Task: estimate the GGA-PBE result for Sn2SiGe3 (P3m1).
Answer: cell length a 4.216 angstrom and cell length c 21.19 angstrom

Task: estimate the GGA-PBEsol result for the ordered Sn0.5Si0.5(100) surface (Pmma) (H-capped slab of thickness 4.2 Å).
Answer: ionization potential (IP) 4.14 eV

Task: estimate the DFT-LDA result for neutral interstitial Li in InAl2As3 (P3m1) (supercell size: 24 atoms).
Answer: largest displacement magnitude among host-lattice atoms 0.101 angstrom

Task: estimate the GGA-PBE result for the YLuV2O8(100) surface (I-4m2) (thickness t = 3.6 Å).
Answer: calculated Eg 3.18 eV

Q: What does r²SCAN give for S incorporated on the Se sublattice (next to 3 Cd and 1 Mn) in CdMnSe2 (Cm) (1 in every 16 substituted)?
A: The total magnetization of the cell is 0.000 μB and the largest atomic spin magnetic moment is 4.306 μB.

Q: What does GGA-PBEsol give for a neutral C vacancy (site 3 of 5) in SnSi4C5 (Cm) (30-atom cell) (remark: doubtful: the moment doesn't fit the electron count, so bands are partly filled on this k-mesh)?
A: The total magnetization of the cell is 1.079 μB and the largest atomic spin magnetic moment is 0.075 μB.

Task: estimate the GGA-PBE result for a (101)-oriented surface of Ta2Si (ditantalum silicide) (I4/mcm) (thickness t = 9.8 Å).
Answer: average nearest-neighbor distance 2.586 angstrom, slab thickness between the outermost nuclei 8.255 angstrom and smallest interatomic separation 2.531 angstrom

Q: What does PBE+D3(BJ) give for a 2D slab of Bi2Te2Se (R-3m) (1 layer thick)?
A: The cleavage energy is 0.43 J/m2.

Q: What does GGA-PBEsol give for the Al3As2Sb(010) surface (Imm2) (thickness t = 18.6 Å)?
A: The ionization potential (IP) is 4.87 eV.

Q: What does DFT-LDA give for Br incorporated on the S sublattice in a sheet of HfS2 (hafnium disulfide) (1 in every 24 substituted) (remark: doubtful: it includes the strain energy of another functional's geometry)?
A: The ΔE_sub is -0.15 eV.

Task: estimate the GGA-PBEsol result for Cd substituting for Ga (site 4 of 4) in a sheet of Ga4Se3S (1 in 16) (remark: doubtful).
Answer: conduction band minimum below the vacuum level 5.53 eV

In the lab, undoped BaSnO3 (cubic perovskite, Pm-3m) shows a band gap of 2.99 eV (single crystal, 297 K, indirect, optical transmission).
Task: estimate the r²SCAN+rVV10 result for the neutral O self-interstitial in perovskite barium stannate (supercell size: 40 atoms).
Answer: calculated maximum gap around the Fermi energy 1.381 eV and calculated energy separation between the highest filled and lowest empty states 1.381 eV